DFT results

r²SCAN+rVV10 run on anatase TiO₂/GeO₂ (001) superlattice, 5 and 1 cation planes in turn, stress-free, space group I-4m2 (remark: not checked against measurements) finished: share of O in the valence band edge = 0.94, share of Ti in the valence band edge = 0.06, share of Ti in the conduction band edge = 0.98
r²SCAN+rVV10 run on perovskite SrHfO3 with 1 Bi for Sr and 1 Li for Sr in 8 formula units, lowest arrangement found, stress-free, space group Pm (remark: not checked against measurements) finished: share of O in the valence band edge = 0.86, share of Bi in the valence band edge = 0.10, share of Hf in the conduction band edge = 0.80, share of Sr in the conduction band edge = 0.12, share of O in the conduction band edge = 0.07
r²SCAN+rVV10 run on (Sc, Li) co-doped anatase TiO₂ (1 Sc_Ti + 1 Li_i in 16 f.u.), lowest arrangement found, stress-free, space group Pmm2 (remark: not checked against measurements) finished: share of O in the valence band edge = 0.97, share of Ti in the conduction band edge = 0.97